bilayer of WSSe (S-W-Se from the bottom) with its upper layer shifted 5/6 of the cell's long diagonal from AbA AcA stacking, sites lettered from the bottom, anions in capitals, AbA BaB is at 1/3 / r2SCAN+rVV10 (remark: not checked against measurements) / relative energy with respect to AbA BaB stacking: 48.23 meV per unit cell / d_int (distance between the layers' facing atomic planes): 3.557 Å / electrostatic potential difference (vacuum above minus vacuum below): 1378.8 mV
a bilayer of H-WSTe (Te-W-S from the bottom) on WSe2 in AbA CbC stacking, sites lettered from the bottom, anions in capitals, strained to a common lattice / r2SCAN+rVV10 (remark: not checked against measurements) / relative energy with respect to AbA BaB stacking: 33.83 meV per unit cell / d_int (distance between the layers' facing atomic planes): 3.635 Å / electrostatic potential difference (vacuum above minus vacuum below): -1360.4 mV / interlayer C-mode frequency (rigid-layer approximation): 7.3 1/cm / interlayer breathing frequency ω_LB in the rigid-layer model: 22.4 1/cm / net number of electrons transferred per unit area from the lower layer to the upper layer: -3.64 ×10¹² cm⁻²
WSSe on WSe₂ (bilayer, AbA CbC, S-W-Se bottom to top), bottom-up stacking notation, uppercase anions, strained into a commensurate 1×1 cell / RPA@PBEsol on r2SCAN+rVV10 geometries (remark: not checked against measurements; sensitive to the layer spacing, which this method didn't relax) / relative energy with respect to AbA BaB stacking: 18.95 meV per unit cell
bilayer of H-WSTe (S-W-Te from the bottom) on MoSe2 with its upper layer shifted 5/12 of the cell's long diagonal from AbA AcA stacking, sites lettered from the bottom, anions in capitals, strained to a common lattice, AbA BaB is at 1/3 / r2SCAN+rVV10 (remark: not checked against measurements) / relative energy with respect to AbA BaB stacking: 9.14 meV per unit cell / d_int (distance between the layers' facing atomic planes): 3.221 Å / electrostatic potential difference (vacuum above minus vacuum below): 1438.4 mV
bilayer of MoSSe (Se-Mo-S from the bottom) on WSe2 midway between AbA BaB and AbA CbC stacking, bottom-up stacking notation, uppercase anions, strained into a commensurate 1×1 cell / rev-vdW-DF2 (remark: not checked against measurements; sensitive to the choice of valence shells) / relative energy with respect to AbA BaB stacking: 26.81 meV per unit cell / d_int (distance between the layers' facing atomic planes): 3.341 Å
bilayer of MoSSe (S-Mo-Se from the bottom) in AbA CbC stacking, registry given bottom first, anions in caps / optB86b-vdW (remark: not checked against measurements; sensitive to the choice of valence shells) / relative energy with respect to AbA BaB stacking: 18.59 meV per unit cell / d_int (distance between the layers' facing atomic planes): 3.184 Å
bilayer of WSSe (Se-W-S from the bottom) on MoSSe (S-Mo-Se from the bottom) with its upper layer shifted 5/12 of the cell's long diagonal from AbA AcA stacking, sites lettered from the bottom, anions in capitals, strained to a common lattice, AbA BaB is at 1/3 / r2SCAN+rVV10 (remark: not checked against measurements) / relative energy with respect to AbA BaB stacking: 10.49 meV per unit cell / d_int (distance between the layers' facing atomic planes): 3.357 Å / electrostatic potential difference (vacuum above minus vacuum below): 54.0 mV
a bilayer of H-MoSTe (Te-Mo-S from the bottom) on MoSe2 with its upper layer shifted 1/6 of the cell's long diagonal from AbA AcA stacking, sites lettered from the bottom, anions in capitals, strained to a common lattice, AbA BaB is at 1/3 / r2SCAN+rVV10 (remark: not checked against measurements) / relative energy with respect to AbA BaB stacking: 48.89 meV per unit cell / d_int (distance between the layers' facing atomic planes): 3.776 Å / electrostatic potential difference (vacuum above minus vacuum below): -1422.6 mV
a bilayer of MoSSe (S-Mo-Se from the bottom) on MoSe2 midway between AbA BaB and AbA CbC stacking, sites lettered from the bottom, anions in capitals, strained to a common lattice / rev-vdW-DF2 (remark: not checked against measurements; sensitive to the choice of valence shells) / relative energy with respect to AbA BaB stacking: 22.06 meV per unit cell / d_int (distance between the layers' facing atomic planes): 3.207 Å
an antiparallel bilayer of WSe2 midway between AbA BaB and AbA CbC stacking, sites lettered from the bottom, anions in capitals / rev-vdW-DF2 (remark: not checked against measurements; sensitive to the choice of valence shells) / relative energy with respect to AbA BaB stacking: 26.59 meV per unit cell / d_int (distance between the layers' facing atomic planes): 3.328 Å